Calculations on Al4Ti (I4/m) with r²SCAN yield a near-Fermi-level density of states (DOS, window half-width ≈ 0.4 eV) of 0.578 states/eV per atom.

Calculations on a neutral vacant Pd site (site 3 of 3) in As3GePd4Sr2 (P-4m2) (30-atom supercell) with r²SCAN yield a near-Fermi-level density of states (DOS, window half-width ≈ 0.4 eV) of 0.487 states/eV per atom.

With DFT-LDA, we obtain for a sheet of CoPtSe4 a near-Fermi-level density of states (DOS, window half-width ≈ 0.4 eV) of 0.838 states/eV per atom.

With r²SCAN+D3(BJ), we obtain for SSe7Sn3Ta (Pm) a near-Fermi-level density of states (DOS, window half-width ≈ 0.4 eV) of 0.182 states/eV per atom.

Calculations on neutral interstitial C in S2Ta3 (I4/mmm) (25-atom supercell) with rVV10 yield a near-Fermi-level density of states (DOS, window half-width ≈ 0.4 eV) of 0.488 states/eV per atom.

Calculations on a neutral C vacancy (site 3 of 6) in Hf2WSi3C6 (P3m1) (36-atom cell) with r²SCAN yield a near-Fermi-level density of states (DOS, window half-width ≈ 0.4 eV) of 0.255 states/eV per atom.

Calculations on a Be substitutional on Pt in 1T-PtSe2 (substitution level 1/9) with r²SCAN+D3(BJ) yield a near-Fermi-level density of states (DOS, window half-width ≈ 0.4 eV) of 0.234 states/eV per atom.

With DFT-LDA, we obtain for PuZn2 (Fd-3m) a near-Fermi-level density of states (DOS, window half-width ≈ 0.4 eV) of 1.816 states/eV per atom, a spin polarization near the Fermi level of 70.53 % and a highest spin magnetic moment among all atomic sites of 5.116 Bohr magnetons.